According to PBE+D3(BJ), a sheet of TaTiS2Se2 [C2/m] (2 layers) has a cleavage energy of 0.6 J m-2.
At the SevenNet-0+D3(BJ) (machine-learned potential) level, an atomically thin sheet of indium(II) telluride [No. 187] (2 ML) shows a cleavage energy of 0.3 J m-2.